Compound; Case; Functional; Remark; Result
metal-insulator-metal stack (amorphous HfO2, TiN(001) electrodes); mean line of the regular Ti atoms inside the electrode in a stack; LAK ΔSCF on r²SCAN geometries; "one small model of the interface; the stack has a lower, rebuilt form"; binding energy of the titanium 2p3/2 core level from the Fermi energy, calibrated using one experimental line 455.05 eV
clean TiN(100); "surface Ti atom (bonded to 5 N, and to Cl of the adsorbate; level with the adsorbate-free surface's top heavy atom; one of 2 alike) beside intact adsorbed MoO2Cl2, coverage 0.86 per nm²"; RPBE ΔSCF on r²SCAN+rVV10 geometries; "its lab check passed, but had no case like this; its calibration, in a metal, may not carry over"; binding energy E_b of the titanium 2p3/2 level with respect to the Fermi energy after calibration to one experimental line 455.03 eV
TiSi2(001) (Strukturbericht C54, clean surface); "surface Ti atom (bonded to 2 H and 7 Si; level with the adsorbate-free surface's top heavy atom) beside intact adsorbed trisilylamine, coverage 0.64 per nm²"; RPBE ΔSCF on r²SCAN+rVV10 geometries; "its lab check passed, but had no case like this; the thin slab distorts; the surface is metastable, as it has a lower form; its calibration, in a metal, may not carry over; at best metastable, as a reacted form is lower; a bond of the surface opens"; binding energy E_b of the titanium 2p3/2 level with respect to the Fermi energy after calibration to one experimental line 453.96 eV
orthorhombic Hf0.5Zr0.5O2 between TiN(111) electrodes with 5.6 more O per nm²; "Ti atom (bonded to 7 O at 2.08 to 2.23 Å and 1 Zr at 2.62 Å; 3.1 Å from the defect's centre; 2.5 Å into the orthorhombic Hf0.5Zr0.5O2 from the electrode's outer plane that the polarization points towards) at Al on N's site (in the electrode's outer plane that the polarization points towards) in a stack"; r²SCAN ΔSCF; "atoms' shifts narrowly missed their lab check; one small model of the interface; the oxide has a head-to-head domain wall; includes a wider rearrangement of the stack; atoms move off their sites"; "binding energy of the titanium 2p3/2 core level from the Fermi energy, calibrated using one experimental line 454.64 eV; Ti 2p core-level shift (CLS) referenced to the mean binding energy within the electrode in the absence of the defect -0.51 eV"
TiN(001)/m-ZrO2(010)/TiN(001) (+5.5 O/nm²); "Ti atom (bonded to 1 O at 1.97 Å and 5 N at 2.08 to 2.18 Å; 4.2 Å from the defect's centre; in the electrode's outer plane) at H on O's site (2.0 Å into the monoclinic ZrO2(010) from the electrode's outer plane) in a stack"; LAK ΔSCF on r²SCAN geometries; "atoms' shifts narrowly missed their lab check; one small model of the interface; includes a wider rearrangement of the stack; atoms move off their sites"; "binding energy of the titanium 2p3/2 core level from the Fermi energy, calibrated using one experimental line 455.76 eV; Ti 2p core-level shift (CLS) referenced to the mean binding energy within the electrode in the absence of the defect 0.84 eV"
amorphous HfO2 on amorphous SiO2; "added Ti atom (bonded to 6 O at 2.14 to 2.67 Å and 1 Si at 2.61 Å; at the interface) at Ti on Hf's site (charge -4; spin moment 2 μB; at the interface) in a stack"; r²SCAN ΔSCF on HSE06 geometries; "atoms' shifts narrowly missed their lab check; one small model of the interface; the mean of any spin-split line; includes a wider rearrangement of the stack; atoms move off their sites"; XPS binding energy of Ti 2p3/2 from the valence-band edge of amorphous HfO2, with single-line calibration to experiment 451.60 eV
bare anatase TiO2(101); "surface Ti atom (bonded to 5 O, and to O of the adsorbate; 0.8 Å below the adsorbate-free surface's top heavy atom) beside reacted MoOCl4 (split into Cl3MoO (on O and Ti) and Cl (on Ti)), coverage 0.86 per nm²"; r²SCAN ΔSCF on r²SCAN+rVV10 geometries; "its lab check passed, but had no case like this; its calibration, in a metal, may not carry over; other products may be lower; less sure for a transition metal in a compound"; BE(Ti 2p3/2) relative to E_vac of the surface prior to adsorption (single-line experimental calibration) 463.26 eV
(101) surface of α-cristobalite SiO2 with a single-silanol density of 4.9 nm⁻²; Ti atom (bonded to 4 F, and to 2 O of the surface) of intact adsorbed TiF4, coverage 0.61 per nm²; PBEsol ΔSCF on r²SCAN+rVV10 geometries; "its lab check passed, but had no case like this; its calibration, in a metal, may not carry over; less sure, as electrons probably drifted into a level that the hole pulls down; less sure for a transition metal in a compound"; BE(Ti 2p3/2) relative to E_vac of the surface prior to adsorption (single-line experimental calibration) 465.39 eV